At the PBE+D3(BJ) level, the point defect W_i (q = 0) in W3TaSe8 in Pmm2 (supercell of 24 atoms) shows a largest displacement of a host atom of 1.022 Å.

At the GGA-PBE level, the point defect C_i (q = 0) in FeLaSi in P4/nmm (supercell of 24 atoms) shows a largest displacement of a host atom of 0.229 Å.

At the GGA-PBEsol level, the point defect Mo_i (q = 0) in MoSiC2 in R3m (supercell of 28 atoms) shows a largest displacement of a host atom of 1.137 Å.

According to GGA-PBEsol, the point defect V_S (q = 0) (next to 1 Ge) in Ag2GeS3 in Cm (supercell of 36 atoms) has a largest displacement of a host atom of 0.907 Å.